First-principles data

* gas-phase reaction InCl2(dmae) → InCl2 + dmae, dmae: 2-dimethylaminoethoxo: a collision-limit estimate on PBE0-D3(BJ) (remark: not checked against measurements) upper bound on log10(k∞/s⁻¹) at 200 °C -18.9, upper bound on log10(k∞/s⁻¹) at 300 °C -12.0, upper bound on log10(k∞/s⁻¹) at 400 °C -7.2
* the gas-phase reaction WCl5(NHMe) → WCl5 + NHMe: a collision-limit estimate on ωB97M-V//PBE0-D3(BJ) (remark: not checked against measurements; unsure, as CCSD(T) disagrees; spin-orbit coupling is treated only roughly) upper bound on log10(k∞/s⁻¹) at 200 °C -2.8, upper bound on log10(k∞/s⁻¹) at 300 °C 0.9, upper bound on log10(k∞/s⁻¹) at 400 °C 3.4
* gas-phase reaction SnCl2(NH2Me) → SnCl2 + MeNH2: a collision-limit estimate on CCSD(T)//PBE0-D3(BJ) (remark: not checked against measurements) upper bound on log10(k∞/s⁻¹) at 200 °C 6.4, upper bound on log10(k∞/s⁻¹) at 300 °C 8.4, upper bound on log10(k∞/s⁻¹) at 400 °C 9.8
* the gas-phase reaction Zn(hmds)2 → Zn(hmds) + hmds, hmds: bis(trimethylsilyl)amido: a collision-limit estimate on PBE0-D3(BJ) (remark: not checked against measurements) upper bound on log10(k∞/s⁻¹) at 200 °C -21.9, upper bound on log10(k∞/s⁻¹) at 300 °C -14.3, upper bound on log10(k∞/s⁻¹) at 400 °C -9.0